r2SCAN run on film of NiGa on InAlP2(110) finished: γ_int = 0.917 J/m²
r2SCAN run on film of Pb on SiGe(110) finished: γ_int = 0.735 J/m²
r2SCAN run on film of Cr on Cd2SeTe(110) finished: γ_int = 1.56 J/m²
r2SCAN run on film of Ca on Si(110) finished: γ_int = -0.849 J/m²
r2SCAN run on film of ZrGe on Ge(110) finished: γ_int = 1.16 J/m²
r2SCAN run on TiSi2 on BAs(001) finished: γ_int = 1.25 J/m²
r2SCAN run on film of Ag on InP(110) finished: γ_int = 0.813 J/m²
r2SCAN run on film of Cr on Ge(111) finished: γ_int = 1.23 J/m²
r2SCAN run on film of Os on AlGaSb2(001) finished: γ_int = 1.42 J/m²
r2SCAN run on film of NbSi2 on GaP(100) finished: γ_int = 1.42 J/m²
r2SCAN run on film of Ga on In2AsP(001) finished: γ_int = 0.277 J/m²
r2SCAN run on film of Er3Si5 on InP(110) finished: γ_int = 0.0736 J/m²
r2SCAN run on film of Tl on InP(110) finished: γ_int = 0.592 J/m²
r2SCAN run on Mg on Cd2SeTe(001) finished: γ_int = -0.811 J/m²
r2SCAN run on Pt2Si on Ga2AsP(110) finished: γ_int = 0.811 J/m²
r2SCAN run on film of Tb on AlGaSb2(110) finished: γ_int = -2.21 J/m²
r2SCAN run on film of Sn on In2AsP(001) finished: γ_int = 0.339 J/m²
r2SCAN run on film of Pt2Si on SiGe(100) finished: γ_int = 0.377 J/m²
r2SCAN run on Sb on SiGe(110) finished: γ_int = 0.517 J/m²
r2SCAN run on film of Li on Ga2AsP(110) finished: γ_int = -2.47 J/m²
r2SCAN run on film of HfGe2 on Si(110) finished: γ_int = 0.609 J/m²
r2SCAN run on PtGe on SiGe(110) finished: γ_int = 0.379 J/m²
r2SCAN run on film of PtSi on ZnS(110) finished: γ_int = 0.969 J/m²
r2SCAN run on ZrGe on Si(001) finished: γ_int = 0.795 J/m²